Calculated properties

Cu2NbNi9 in No. 123 / DFT (r2SCAN) / plasma frequency: 3.21 eV / rms Fermi velocity: 2.49 ×10⁵ m/s / resistivity times mean free path: 14.4 ×10⁻¹⁶ Ω m² / lowest plasma frequency: 2.52 eV / highest plasma frequency: 3.50 eV / resistivity times mean free path along best axis: 12.6 ×10⁻¹⁶ Ω m²
CuMn2O6 in No. 162 / r2SCAN+U / plasma frequency: 1.46 eV / rms Fermi velocity: 1.39 ×10⁵ m/s / resistivity times mean free path: 34.8 ×10⁻¹⁶ Ω m² / lowest plasma frequency: 1.40 eV / highest plasma frequency: 1.57 eV / resistivity times mean free path along best axis: 31.0 ×10⁻¹⁶ Ω m²
Zr2NiCu in Pm / DFT (r2SCAN) / plasma frequency: 2.83 eV / rms Fermi velocity: 2.56 ×10⁵ m/s / resistivity times mean free path: 17.3 ×10⁻¹⁶ Ω m² / lowest plasma frequency: 2.57 eV / highest plasma frequency: 3.27 eV / resistivity times mean free path along best axis: 13.6 ×10⁻¹⁶ Ω m²
Ga4Rh5Zn in No. 123 / DFT (r2SCAN) / plasma frequency: 4.68 eV / rms Fermi velocity: 7.61 ×10⁵ m/s / resistivity times mean free path: 20.2 ×10⁻¹⁶ Ω m² / lowest plasma frequency: 4.29 eV / highest plasma frequency: 4.86 eV / resistivity times mean free path along best axis: 18.9 ×10⁻¹⁶ Ω m²